In₂La₂Si [Cmcm, No. 63] by DFT-r2SCAN -> plasma energy 2.80 eV, root-mean-square Fermi velocity 4.54 ×10⁵ m/s, product of resistivity and mean free path 30.1 ×10⁻¹⁶ Ω m², ωp,min 1.80 eV, highest plasma frequency ωp in any direction 3.89 eV, figure of merit ρλ along the optimal transport axis 15.8 ×10⁻¹⁶ Ω m²
B₆Rb [Pm3̄m, No. 221] by DFT-r2SCAN -> plasma energy 4.34 eV, root-mean-square Fermi velocity 6.80 ×10⁵ m/s, product of resistivity and mean free path 18.1 ×10⁻¹⁶ Ω m²
AgGa₄Mg [P2/m, No. 10] by DFT-r2SCAN -> plasma energy 8.61 eV, root-mean-square Fermi velocity 12.4 ×10⁵ m/s, product of resistivity and mean free path 8.59 ×10⁻¹⁶ Ω m², ωp,min 7.84 eV, highest plasma frequency ωp in any direction 9.20 eV, figure of merit ρλ along the optimal transport axis 7.80 ×10⁻¹⁶ Ω m²
NbMnCoPt [Pmmm] by DFT-r2SCAN -> plasma energy 4.39 eV, root-mean-square Fermi velocity 4.16 ×10⁵ m/s, product of resistivity and mean free path 12.3 ×10⁻¹⁶ Ω m², ωp,min 3.77 eV, highest plasma frequency ωp in any direction 4.71 eV, figure of merit ρλ along the optimal transport axis 10.4 ×10⁻¹⁶ Ω m²
Au₂PuZn₃ [P6/mmm, No. 191] by DFT-r2SCAN -> plasma energy 4.84 eV, root-mean-square Fermi velocity 3.69 ×10⁵ m/s, product of resistivity and mean free path 12.8 ×10⁻¹⁶ Ω m², ωp,min 4.26 eV, highest plasma frequency ωp in any direction 5.83 eV, figure of merit ρλ along the optimal transport axis 9.60 ×10⁻¹⁶ Ω m²
Y5Au2Bi [I4/mcm] by DFT-r2SCAN -> plasma energy 2.04 eV, root-mean-square Fermi velocity 2.17 ×10⁵ m/s, product of resistivity and mean free path 28.2 ×10⁻¹⁶ Ω m², ωp,min 1.85 eV, highest plasma frequency ωp in any direction 2.37 eV, figure of merit ρλ along the optimal transport axis 22.7 ×10⁻¹⁶ Ω m²
AlRh₂Sr₂ [Immm, No. 71] by DFT-r2SCAN -> plasma energy 4.45 eV, root-mean-square Fermi velocity 6.03 ×10⁵ m/s, product of resistivity and mean free path 16.0 ×10⁻¹⁶ Ω m², ωp,min 3.26 eV, highest plasma frequency ωp in any direction 5.62 eV, figure of merit ρλ along the optimal transport axis 11.0 ×10⁻¹⁶ Ω m²
Ce₅O₁₂Zr₂ [C2/m, No. 12] by r²SCAN+U -> plasma energy 0.23 eV, root-mean-square Fermi velocity 0.17 ×10⁵ m/s, product of resistivity and mean free path 176 ×10⁻¹⁶ Ω m², ωp,min 0.16 eV, highest plasma frequency ωp in any direction 0.30 eV, figure of merit ρλ along the optimal transport axis 112 ×10⁻¹⁶ Ω m²
AlO₆Pt₂ [Pnnm, No. 58] by DFT-r2SCAN -> plasma energy 1.47 eV, root-mean-square Fermi velocity 1.42 ×10⁵ m/s, product of resistivity and mean free path 34.1 ×10⁻¹⁶ Ω m², ωp,min 1.39 eV, highest plasma frequency ωp in any direction 1.61 eV, figure of merit ρλ along the optimal transport axis 28.0 ×10⁻¹⁶ Ω m²
Ni₆PdPt₃ [P2₁/m, No. 11] by DFT-r2SCAN -> plasma energy 4.51 eV, root-mean-square Fermi velocity 3.33 ×10⁵ m/s, product of resistivity and mean free path 12.5 ×10⁻¹⁶ Ω m², ωp,min 4.37 eV, highest plasma frequency ωp in any direction 4.59 eV, figure of merit ρλ along the optimal transport axis 11.6 ×10⁻¹⁶ Ω m²
Mg₃Ni₂Ti [Fd3̄m, No. 227] by DFT-r2SCAN -> plasma energy 2.65 eV, root-mean-square Fermi velocity 3.11 ×10⁵ m/s, product of resistivity and mean free path 22.9 ×10⁻¹⁶ Ω m²
CoHf₃Ni₂ [P4/mmm, No. 123] by DFT-r2SCAN -> plasma energy 4.74 eV, root-mean-square Fermi velocity 4.66 ×10⁵ m/s, product of resistivity and mean free path 10.6 ×10⁻¹⁶ Ω m², ωp,min 3.77 eV, highest plasma frequency ωp in any direction 5.16 eV, figure of merit ρλ along the optimal transport axis 9.09 ×10⁻¹⁶ Ω m²
IrMoO₆ [P2₁/c, No. 14] by DFT-r2SCAN -> plasma energy 2.44 eV, root-mean-square Fermi velocity 4.38 ×10⁵ m/s, product of resistivity and mean free path 38.5 ×10⁻¹⁶ Ω m², ωp,min 0.16 eV, highest plasma frequency ωp in any direction 3.04 eV, figure of merit ρλ along the optimal transport axis 24.9 ×10⁻¹⁶ Ω m²
Pd₅SiY₃ [Imma, No. 74] by DFT-r2SCAN -> plasma energy 2.90 eV, root-mean-square Fermi velocity 3.91 ×10⁵ m/s, product of resistivity and mean free path 24.7 ×10⁻¹⁶ Ω m², ωp,min 2.29 eV, highest plasma frequency ωp in any direction 3.65 eV, figure of merit ρλ along the optimal transport axis 16.2 ×10⁻¹⁶ Ω m²
CSe₂Ta₂ [P3̄m1, No. 164] by r²SCAN+rVV10 -> plasma energy 3.26 eV, root-mean-square Fermi velocity 6.63 ×10⁵ m/s, product of resistivity and mean free path 31.9 ×10⁻¹⁶ Ω m², ωp,min 0.71 eV, highest plasma frequency ωp in any direction 3.97 eV, figure of merit ρλ along the optimal transport axis 21.7 ×10⁻¹⁶ Ω m²
Al₁₃Mn₂ [P1̄, No. 2] by DFT-r2SCAN -> plasma energy 3.25 eV, root-mean-square Fermi velocity 4.15 ×10⁵ m/s, product of resistivity and mean free path 21.0 ×10⁻¹⁶ Ω m², ωp,min 2.87 eV, highest plasma frequency ωp in any direction 3.65 eV, figure of merit ρλ along the optimal transport axis 17.1 ×10⁻¹⁶ Ω m²